Calculated properties

Ti2CrCN2 in Immm, neutral Cr-on-Ti antisite, 30-atom cell, from the pure elements
functional: r²SCAN
energy of formation: 2.31 eV

cubic Ta₃Mo in Fm3̄m, Mo_{Ta}⁰ (next to 4 Mo and 4 Ta), 32-atom cell, Ta-rich
functional: r2SCAN+rVV10
remark: doubtful: it includes the strain energy of another functional's geometry
energy of formation: 0.07 eV

monoclinic In₂Ga₂N₃As in Cm, Fᵢ⁰, 32-atom cell, from the pure elements
functional: PET-MAD-S 1.6 (machine-learned potential)
energy of formation: -3.27 eV

monoclinic ordered Ge₀.₅Si₀.₅O₂ in Pc, Si_{Ge}⁰, 24-atom cell, from the pure elements
functional: PBEsol
energy of formation: -3.54 eV

TiNbWN3 in P3m1, neutral Ti-on-W antisite, 24-atom cell, from the pure elements
functional: MACE-MPA-0 (machine-learned potential)
energy of formation: -2.55 eV

rhombohedral Zr₂AuAl₃ in R3̄m, Al_{Au}⁰, 48-atom cell, from the pure elements
functional: PBEsol
energy of formation: 0.53 eV

tetragonal Ti₂PdAl₈ in P4/mmm, Ti_{Pd}⁰, 44-atom cell, from the pure elements
functional: SevenNet-l3i5 (machine-learned potential)
energy of formation: 1.92 eV

orthorhombic GaAl₂P₂Sb in Imm2, V_{Al}⁰ (next to 4 P), 30-atom cell, from the pure elements
functional: r²SCAN
energy of formation: 4.60 eV

ordered W₀.₅Mo₀.₅S₂, S_{Mo}⁰ in a sheet, 24-atom cell, from the pure elements
functional: SCAN+rVV10
energy of formation: 6.36 eV

trigonal Nb₂VCN₂ in P3m1, Vac_{V}⁰ (next to 3 C and 3 N), 48-atom cell, from the pure elements
functional: PBEsol
energy of formation: 4.18 eV

rhombohedral La₈Ir₃Te₄Se in R3̄m, La_{Ir}⁰, 32-atom cell, from the pure elements
functional: r²SCAN
energy of formation: 3.94 eV

rhombohedral Ca₂Rh₃P in R3̄m, V_{Rh}⁰, 24-atom cell, from the pure elements
functional: PET-MAD-S 1.6 (machine-learned potential)
energy of formation: 1.32 eV

monoclinic Ga₄Al₄N₇P in Cm, Pᵢ⁰, 32-atom cell, from the pure elements
functional: PET-OMat-S (machine-learned potential)
energy of formation: 4.77 eV

monoclinic TaNb₄TiC₃ in Cm, V_{Nb}⁰ (site 2 of 4), 36-atom cell, from the pure elements
functional: PBEsol
energy of formation: 5.12 eV

cubic TaWCr₂ in Fm3̄m, V_{Ta}⁰, 32-atom cell, from the pure elements
functional: LDA
remark: doubtful: it includes the strain energy of another functional's geometry
energy of formation: 5.18 eV

tetragonal americium oxybromide in P4/nmm, Cuᵢ⁰, 24-atom cell, from the pure elements
functional: r²SCAN
energy of formation: 0.82 eV

rhombohedral lithium hexafluoroplumbate in R3, V_{F}⁰ (site 2 of 2), 36-atom cell, from the pure elements
functional: SevenNet-0 (machine-learned potential)
energy of formation: 2.00 eV

trigonal TlMnAlF₆ in P312, Hᵢ⁰, 27-atom cell, from the pure elements
functional: PBEsol
energy of formation: 1.38 eV

tetragonal Pt₅TlAs in P4/mmm, V_{Tl}⁰, 28-atom cell, from the pure elements
functional: PET-OMat-S (machine-learned potential)
energy of formation: 1.34 eV

tetragonal NpSbSe in P4/nmm, V_{Sb}⁰, 24-atom cell, from the pure elements
functional: PBEsol
energy of formation: 0.40 eV

monoclinic Bi₃SbSTe₅ in Cm, V_{Te}⁰ (site 1 of 5), 30-atom cell, from the pure elements
functional: SevenNet-l3i5+D3(BJ) (machine-learned potential)
energy of formation: 1.35 eV

In3Al3P2As4 in P3m1, neutral P-on-As antisite (site 4 of 4), 48-atom cell, from the pure elements
functional: HSE06
energy of formation: -0.13 eV

HfTi3Ni4Si4 in P-43m, neutral Ti vacancy, 24-atom cell, from the pure elements
functional: r²SCAN
energy of formation: 5.25 eV

tetragonal MgTiCu₄ in P4/mmm, Mg_{Ti}⁰, 24-atom cell, from the pure elements
functional: MS1
remark: doubtful: it includes the strain energy of another functional's geometry
energy of formation: 0.29 eV

Ti3Nb3Ge4 in Amm2, neutral Ge vacancy (site 2 of 3), 40-atom cell, from the pure elements
functional: r²SCAN
energy of formation: 2.98 eV

trigonal Ti₆N in P3̄1m, V_{N}⁰, 28-atom cell, N-rich
functional: SG4
remark: doubtful: it includes the strain energy of another functional's geometry
energy of formation: 4.20 eV

Ga7AlN6P2 in Pm, neutral P vacancy (next to 4 Ga), 32-atom cell, from the pure elements
functional: PBEsol
energy of formation: 1.18 eV

tetragonal Ru₅CoAl₆ in P4/mmm, Co_{Ru}⁰ (site 2 of 3), 24-atom cell, from the pure elements
functional: HSE06
remark: doubtful: it includes the strain energy of another functional's geometry
energy of formation: 0.88 eV

InGa2AlSe4 in P3m1, neutral Ga-on-In antisite (next to 1 Ga and 3 Se), 48-atom cell, from the pure elements
functional: PBEsol+D3
remark: doubtful: it includes the strain energy of another functional's geometry
energy of formation: -0.27 eV

tetragonal Ca₂Au₃InAl₄ in P4̄m2, V_{Au}⁰ (4-fold site), 30-atom cell, from the pure elements
functional: optB88-vdW
remark: doubtful: it includes the strain energy of another functional's geometry
energy of formation: 1.68 eV

Al4PAsSb2 in R3m, neutral Sb-on-P antisite, 32-atom cell, from the pure elements
functional: r²SCAN
energy of formation: 0.76 eV

tetragonal TiCu₃S₄ in I4̄2m, V_{Cu}⁰ (site 1 of 2), 32-atom cell, from the pure elements
functional: PET-MAD-S 1.6 (machine-learned potential)
energy of formation: 1.67 eV